DFT results

Within GGA-PBEsol, Mo2NbW5 (space group Cmmm) (remark: without LO-TO splitting) is found to have a top optical phonon of 281 cm-1.